Computed values

formula  space group  system  theory  remark  result
TiCuGe  Pnma  dilute solid solution of gallium  r2SCAN  it replaces Ge  enthalpy of solution at saturation 0.47 eV; change in volume on solute incorporation 0.4 Å³ per solute atom
Hf2Ga  I4/mcm  dilute Zr solute  r2SCAN  it replaces Hf  enthalpy of solution at saturation 0.03 eV; change in volume on solute incorporation 1.2 Å³ per solute atom
Zr5Te4  I4/m  dilute Mn solute  r2SCAN  it replaces Zr  enthalpy of solution at saturation 0.92 eV; change in volume on solute incorporation -5.4 Å³ per solute atom; solute magnetic moment 4.0 Bohr magnetons
full-Heusler Co<sub>2</sub>FeSi  -  dilute boron replacing silicon  r2SCAN  -  enthalpy of solution at saturation 1.26 eV; change in volume on solute incorporation -6.0 Å³ per solute atom
cubic ZrN  -  dilute solid solution of ruthenium  r2SCAN  it replaces Zr  enthalpy of solution at saturation 2.43 eV; change in volume on solute incorporation -3.7 Å³ per solute atom
TmCuGe  P63/mmc  dilute P solute  r2SCAN  it replaces Ge  enthalpy of solution at saturation 0.59 eV; change in volume on solute incorporation -5.5 Å³ per solute atom
Mo2C  P-31m  dilute Al solute  r2SCAN  it replaces Mo  enthalpy of solution at saturation 1.08 eV; change in volume on solute incorporation -1.3 Å³ per solute atom
HfTi<sub>7</sub>N<sub>8</sub>  Fm-3m  dilute solid solution of nickel  r2SCAN  it replaces Hf  enthalpy of solution at saturation 1.95 eV; change in volume on solute incorporation -5.0 Å³ per solute atom; solute magnetic moment 1.4 Bohr magnetons
MnPt  P4/mmm  dilute solid solution of antimony  r2SCAN  it replaces Mn  enthalpy of solution at saturation 1.66 eV; change in volume on solute incorporation 9.7 Å³ per solute atom
V3CP  Cmcm  dilute Ba solute  r2SCAN  it replaces P  enthalpy of solution at saturation 6.60 eV; change in volume on solute incorporation 19.3 Å³ per solute atom
WC-type NbN  -  dilute solid solution of selenium  r2SCAN  it replaces N  enthalpy of solution at saturation 3.90 eV; change in volume on solute incorporation 13.9 Å³ per solute atom
RhTe  P6<sub>3</sub>/mmc  dilute solid solution of silicon  r2SCAN  it replaces Te  enthalpy of solution at saturation 0.73 eV; change in volume on solute incorporation -6.9 Å³ per solute atom
hexagonal YSi<sub>2</sub>  -  dilute solid solution of selenium  r2SCAN  it replaces Si  enthalpy of solution at saturation 2.43 eV; change in volume on solute incorporation 14.5 Å³ per solute atom; binding energy E<sub>b</sub> of the most strongly bound adjacent solute–vacancy pair 1.24 eV
TiTaC<sub>2</sub>  P4/mmm  dilute solid solution of rhodium  r2SCAN  it replaces Ti  enthalpy of solution at saturation 2.63 eV; change in volume on solute incorporation 0.4 Å³ per solute atom
Fe<sub>3</sub>Ge  Pm-3m  dilute solid solution of indium  r2SCAN  it replaces Ge  enthalpy of solution at saturation 0.84 eV; change in volume on solute incorporation 5.7 Å³ per solute atom; solute magnetic moment -0.1 Bohr magnetons
CaGaN  P4/nmm  dilute O solute on N's site  r2SCAN  -  enthalpy of solution at saturation 0.45 eV; change in volume on solute incorporation -3.1 Å³ per solute atom